At the LAK on r2SCAN geometries level, an O atom (bonded to 2 In and 2 Zn; 3.73 Å from the defect) at an O vacancy holding two H (charge +2; as one H on metal and a hydroxyl; the missing O was bonded to 2 In and 1 Ga; nearest metals Ga at 1.8 Å, In at 2.4 Å, Zn at 2.9 Å, In at 3.0 Å and In at 3.7 Å) in amorphous phase of InGaZnO4 (270 K/ps quench) (remark: such values missed their lab check; a learned potential made the glass) shows a NQCC C_Q for ¹⁷O of 4.88 MHz.
According to LAK on r2SCAN geometries, an O atom (bonded to 2 Ga and 1 Zn; 2.98 Å from the defect) at interstitial H (charge +1; as a hydroxyl; nearest metals Ga at 2.4 Å, Zn at 2.4 Å, Ga at 2.6 Å, Ga at 3.1 Å and Ga at 3.2 Å) in Ga-Zn-O in the amorphous phase (Ga:Zn at. ratio 5:1) (remark: such values missed their lab check; a learned potential made the glass; the sign means little, as η is near 1) has a NQCC C_Q for ¹⁷O of -4.75 MHz.
According to LAK on r2SCAN geometries, an O atom (bonded to 1 In, 1 Ga and 2 Zn; 3.47 Å from the defect) at interstitial H (charge +1; as a hydroxyl; nearest metals Zn at 2.5 Å, In at 2.6 Å, Ga at 2.7 Å, In at 2.8 Å and Zn at 2.9 Å) in In-Ga-Zn oxide (amorphous, 1:1:4 metal atomic ratio) (remark: such values missed their lab check; a learned potential made the glass) has a NQCC C_Q for ¹⁷O of 3.08 MHz.
At the r2SCAN with semicore states level, an O atom (bonded to 2 In and 2 Zn at 2.02 to 2.21 Å) in In-Ga-Zn oxide (amorphous, 5:1:3 metal atomic ratio) (defect-free, quenched sample 3) (remark: such values missed their lab check; a learned potential made the glass; the sign means little, as η is near 1) shows a NQCC C_Q for ¹⁷O of -2.23 MHz.